Calculated properties

| Formula | Space group | Theory | Near-Fermi-level density of states (DOS, window half-width ≈ 0.2 eV) [states/eV per atom] | Mean magnitude of the group velocity on the Fermi surface [10⁵ m/s] |
|---|---|---|---|---|
| AuPt | R-3m | PW91 | 0.571 | 6.679 |